{"formula": "SiH3(NiPr2) adsorbed on bare bixbyite Y2O3(111)", "case": "coverage 0.52 per nm², intact", "xc": "r2SCAN+rVV10", "closest bonding distance of adsorbate N to surface Y [Å]": 2.77, "closest bonding distance of adsorbate H to surface Y [Å]": 2.28, "closest bonding distance of adsorbate Si to surface O [Å]": 1.70, "largest change in Si-H bond length on adsorption [Å]": 0.191, "largest change in Si-N bond length on adsorption [Å]": 0.103, "largest change in C-N bond length on adsorption [Å]": 0.024}